Computed values

PBEsol run on polar Pca2₁ phase of ZrO2 with 12.5 cat.% Lu and 12.5 cat.% Ta, no applied stress, Zr24Lu4Ta4O64 quasirandom supercell (one configuration), homogeneous reversal via polar-spacer layer interchange (remark: not checked against measurements; another path to the same state is lower) finished: activation barrier for ferroelectric switching = 83.4 meV per formula unit
r2SCAN run on wurtzite ZnO with Mg on 66.7% of the cation sites, (0001) film at -2% biaxial strain, one quasi-random Mg32Zn16O48 cell, uniform polarization reversal through the layered hexagonal structure (remark: not checked against measurements) finished: activation barrier for ferroelectric switching = 277.0 meV per formula unit, energy of the switched state referenced to the as-built state, dopants staying on the same sites = -0.2 meV per formula unit
r2SCAN run on wurtzite Al0.75Sc0.25N with Y on 8.33% of the cation sites, (0001) film at -3% biaxial strain, one quasi-random Al32Sc12Y4N48 cell, uniform polarization reversal through the layered hexagonal structure (remark: not checked against measurements) finished: activation barrier for ferroelectric switching = 505.1 meV per formula unit, energy of the switched state referenced to the as-built state, dopants staying on the same sites = 14.2 meV per formula unit
r2SCAN run on wurtzite AlN with 33.3% Lu on the cation sublattice, (0001) film under +1% biaxial strain, one quasirandom Al32Lu16N48 supercell, lowest of the unconstrained polarization-reversal paths found, 48 f.u. reversed (remark: not checked against measurements) finished: activation barrier for ferroelectric switching = 43.2 meV per formula unit